compound & system & functional & remark & core-level Hf 4f7/2 binding-energy shift (relative to the substrate's own line) [eV] \\
\hline
hydroxylated monoclinic HfO$_2$($\bar{1}$11) surface (2.3 terminal OH/nm², 2.3 bridging OH/nm²) & surface Hf atom (bonded to 6 O, and to N of the adsorbate; 1.7 Å below the adsorbate-free surface's top heavy atom) beside the adsorbed product of the step O-H* + O-Hf(NEtMe)3* → (O)2Hf(NEtMe)2* + HNEtMe (earlier: Hf(NEtMe)4 binds at O-H and loses NEtMe as HNEtMe), adsorbate coverage of 0.76 per nm² & HSE06 ΔSCF on r²SCAN+rVV10 geometries & its lab check passed, but had no case like this; the product may have lower forms; less sure for a transition metal in a compound & 0.05 \\